First-principles data

* Ti3AlGe2 in P63/mmc: PBE+SOC DOS near E_F (about ±0.4 eV) 0.591 states/eV per atom
* AsClCu2 in P-6m2, No. 187, pressure: 8 GPa: r2SCAN+D3(BJ) DOS near E_F (about ±0.4 eV) 0.251 states/eV per atom
* Sn2Si4C5Ge in P3m1: DFT-r2SCAN DOS near E_F (about ±0.4 eV) 0.139 states/eV per atom
* ordered W0.75Mo0.25Si2 in Cmmm, No. 65, +1% equibiaxial strain in (100): DFT-r2SCAN (remark: doubtful: the average over energy may be far from the value at the Fermi level itself, and can even change the other way) DOS near E_F (about ±0.4 eV) 0.098 states/eV per atom
* Ag2Ga2Se3Te in P3m1: DFT (LDA) DOS near E_F (about ±0.4 eV) 0.553 states/eV per atom
* CHf3Mo3N5 in P2/m, No. 10: DFT-PBEsol DOS near E_F (about ±0.4 eV) 0.393 states/eV per atom
* As2Cl2NbV in P2/m, No. 10, +2% equibiaxial strain in (010): DFT-r2SCAN (remark: doubtful: the average over energy may be far from the value at the Fermi level itself, and can even change the other way) DOS near E_F (about ±0.4 eV) 0.334 states/eV per atom
* CoIrSi4 in R-3m, No. 166, pressure: 16 GPa: DFT-PBEsol DOS near E_F (about ±0.4 eV) 0.296 states/eV per atom
* Ga4NbSb4Sc2V in C222, No. 21: PW91 DOS near E_F (about ±0.4 eV) 0.523 states/eV per atom
* AlN2P in P3m1, No. 156, cell parameters taken from AlBN2: PBE+D3(BJ) DOS near E_F (about ±0.4 eV) 0.135 states/eV per atom
* Zr2Mo5CrN8 in P2/m: DFT-r2SCAN DOS near E_F (about ±0.4 eV) 0.448 states/eV per atom
* ordered VW0.5Mo0.5S4 in Pmm2, No. 25, -3% equibiaxial strain in (010): PBE+D3(BJ) (remark: doubtful) DOS near E_F (about ±0.4 eV) 0.463 states/eV per atom
* Se8SiTi3 in P-4m2, No. 115, pressure: 1 GPa: DFT (LDA) DOS near E_F (about ±0.4 eV) 0.392 states/eV per atom
* AsPd2 in Cmc21, No. 36, +1.5% equibiaxial strain in (001): SCAN DOS near E_F (about ±0.4 eV) 0.362 states/eV per atom
* N6TaW4Zr in P3m1, No. 156: DFT-PBE DOS near E_F (about ±0.4 eV) 0.423 states/eV per atom
* NiPd in R-3m, No. 166: DFT (LDA) DOS near E_F (about ±0.4 eV) 1.514 states/eV per atom, spin polarisation of the electronic states near the Fermi level -56.63 %, largest local spin magnetic moment μ_spin 0.818 μB
* ordered Zr0.5Ti0.5SnS4 in P2/m, No. 10: r2SCAN+rVV10 DOS near E_F (about ±0.4 eV) 0.093 states/eV per atom
* PbSiSn in P3m1, No. 156, cell parameters taken from SnGeSi: DFT-PBEsol DOS near E_F (about ±0.4 eV) 0.164 states/eV per atom
* Ag2H8SiZn in P3m1, No. 156: DFT-PBE DOS near E_F (about ±0.4 eV) 0.134 states/eV per atom
* BN2Sb in Cm, No. 8, pressure: 12 GPa: DFT (LDA) DOS near E_F (about ±0.4 eV) 0.187 states/eV per atom
* GePt2 in Pnma, No. 62: DFT-r2SCAN DOS near E_F (about ±0.4 eV) 0.227 states/eV per atom
* NbO8Ru2Ti in Cmmm, No. 65: DFT-r2SCAN DOS near E_F (about ±0.4 eV) 0.356 states/eV per atom, spin polarisation of the electronic states near the Fermi level -68.85 %
* CoPdNi2Si8 in Cm: DFT-r2SCAN DOS near E_F (about ±0.4 eV) 0.188 states/eV per atom
* IrNi4Si10 in Immm, No. 71: DFT-PBE DOS near E_F (about ±0.4 eV) 0.231 states/eV per atom
* SeTe7V3W in Pm, No. 6, +1% biaxial strain in (001), no Poisson relaxation: rev-vdW-DF2 DOS near E_F (about ±0.4 eV) 0.677 states/eV per atom, strain energy per atom 2.179 meV/atom, average in-plane stress (tensile positive) 1.426 GPa
* TaWN2 in Cm, -0.8% biaxial strain in the (001) plane: DFT-PBEsol DOS near E_F (about ±0.4 eV) 0.390 states/eV per atom, strain energy per atom 2.841 meV/atom, average in-plane stress (tensile positive) -4.376 GPa
* C5Si7 in P3m1, No. 156, pressure: 6 GPa: GFN1-xTB (tight binding) DOS near E_F (about ±0.4 eV) 0.165 states/eV per atom
* Fe2OSe in Cmmm, No. 65, +2% equibiaxial strain in (001): DFT-r2SCAN DOS near E_F (about ±0.4 eV) 0.370 states/eV per atom, largest local spin magnetic moment μ_spin 3.014 μB
* N3Sc2Y in P-3m1, No. 164, +1% biaxial strain in (0001), no Poisson relaxation: LDA (VWN) DOS near E_F (about ±0.4 eV) 0.042 states/eV per atom
* Al10CoMo in R-3, No. 148, +2.4% biaxial strain in (0001), no Poisson relaxation: DFT-PBEsol DOS near E_F (about ±0.4 eV) 0.485 states/eV per atom, strain energy per atom 11.73 meV/atom, average in-plane stress (tensile positive) 5.008 GPa
* AsGaIn2Sb2 in C2, No. 5: DFT-PBEsol DOS near E_F (about ±0.4 eV) 0.461 states/eV per atom
* FeNiRu2Si8 in R3m, No. 160: DFT-PBE DOS near E_F (about ±0.4 eV) 0.460 states/eV per atom